Calculations on the band of the antisymmetric deformation of CH3 bonded to Si (6 modes per cell) at the reacting site before the step O-SiMe3* + AlMe3 → O-AlMe2* + SiMe4 (earlier: SiMe3(NMe2) binds at O-H and loses NMe2 as HNMe2) on SiO2(101) (α-cristobalite, 4.9 single silanols/nm²) (cell covering 1.6 square nanometres) with rev-vdW-DF2 (remark: not checked against measurements) yield an IR band intensity per simulation cell (electric field along the surface normal) of 9.1 km/mol.